Calculated properties

Task: estimate the DFT (r2SCAN) result for the BaSrPtZn (11-20) surface (space group R3m) (6.7 Å thick layer).
Answer: surface energy 0.61 J/m²

Q: What does DFT-PBEsol give for the AuAg5Zn6 (010) surface (space group Cmmm) (13.1 Å thick layer)?
A: The surface energy is 1.07 J/m².

Q: What does DFT-PBEsol give for the Sr2Sn (001) surface (space group Pnma) (5.0 Å thick layer)?
A: The surface energy is 0.51 J/m².

Task: estimate the hybrid DFT (HSE06) result for the (11-20) surface of HfZr2SiC4 (space group P3m1) (6.9 Å film).
Answer: surface energy 1.53 J/m²

Q: What does DFT (LDA) give for the Mn2Ag2AsS6 (110) surface (space group C2/m) (15.2 Å thick layer) (remark: not the ground state; doubtful: it includes the strain energy of another functional's geometry)?
A: The surface energy is 0.50 J/m².

Q: What does hybrid DFT (HSE06) give for the La6BiSe5 (010) surface (space group C2/m) (19.5 Å thick layer) (remark: doubtful: it includes the strain energy of another functional's geometry)?
A: The surface energy is 0.86 J/m².

Q: What does HISS give for the (110) surface of TaRu5Si4 (space group P4/mmm) (8.2 Å film) (remark: doubtful: it includes the strain energy of another functional's geometry)?
A: The surface energy is 2.37 J/m².

Task: estimate the DFT (r2SCAN) result for the Sr2Pd (001) surface (space group Pnma) (4.8 Å thick layer).
Answer: surface energy 0.28 J/m²

Task: estimate the rVV10 result for the AgAuSn (110) surface (space group F-43m) (6.8 Å thick layer) (remark: doubtful: it includes the strain energy of another functional's geometry).
Answer: surface energy 0.81 J/m²

Task: estimate the PBEsol+D3(BJ) result for the ordered Mg0.5Zn0.5O (001) surface (space group I4_1/amd) (10.6 Å thick layer) (remark: doubtful: it includes the strain energy of another functional's geometry).
Answer: surface energy 1.35 J/m²

Q: What does BEEF-vdW give for the (100) surface of TaV2Co5 (space group I4/mmm) (7.2 Å film) (remark: doubtful: it includes the strain energy of another functional's geometry)?
A: The surface energy is 2.94 J/m².

Q: What does r2SCAN+SOC give for the HfPtAl (10-10) surface (space group P-62m) (6.1 Å thick layer)?
A: The surface energy is 2.28 J/m².

Task: estimate the DFT (r2SCAN) result for the CaTaIr (100) surface (space group P4/nmm) (8.9 Å thick layer).
Answer: surface energy 1.68 J/m²

Q: What does N12 give for the TlHfSe2Cl (100) surface (space group P2_1/m) (8.2 Å thick layer) (remark: doubtful: it includes the strain energy of another functional's geometry)?
A: The surface energy is 0.06 J/m².

Task: estimate the hybrid DFT (HSE06) result for the ordered In0.2Ga0.6Al0.2P (100) surface (space group Imm2) (7.8 Å thick layer) (remark: doubtful: it includes the strain energy of another functional's geometry).
Answer: surface energy 0.82 J/m²

Task: estimate the r2SCAN+SOC result for the (101) surface of AuAgIn4 (space group P4/mmm) (7.6 Å film).
Answer: surface energy 0.63 J/m²

Task: estimate the SevenNet-l3i5 (machine-learned potential) result for the V4Cr3 (010) surface (space group Cm) (7.2 Å thick layer).
Answer: surface energy 3.07 J/m²

Q: What does SevenNet-l3i5 (machine-learned potential) give for the La2OS2 (010) surface (space group Cmc2_1) (7.6 Å thick layer)?
A: The surface energy is 0.75 J/m².

Q: What does DFT-PBEsol give for the Ti2Nb2CN3 (110) surface (space group P4mm) (6.5 Å thick layer)?
A: The surface energy is 1.50 J/m².

Q: What does DFT-PBEsol give for the Pt4ZnAl3 (100) surface (space group I4/mmm) (10.0 Å thick layer)?
A: The surface energy is 1.62 J/m².

Q: What does r2SCAN+D3(BJ) give for the (311) surface of VRh3 (space group Pm-3m) (6.8 Å film) (remark: doubtful: it includes the strain energy of another functional's geometry)?
A: The surface energy is 3.34 J/m².

Task: estimate the PET-OMat-S (machine-learned potential) result for the Co2AlSi (110) surface (space group P4/mmm) (11.4 Å thick layer).
Answer: surface energy 1.68 J/m²

Task: estimate the PET-OMat-S (machine-learned potential) result for the ordered In0.5Ga0.25Al0.25Te (100) surface (space group I-42m) (4.1 Å thick layer).
Answer: surface energy 0.15 J/m²

Q: What does rev-vdW-DF2 give for the (100) surface of SrCa2Zn2 (space group Cmmm) (4.4 Å film)?
A: The surface energy is 0.64 J/m².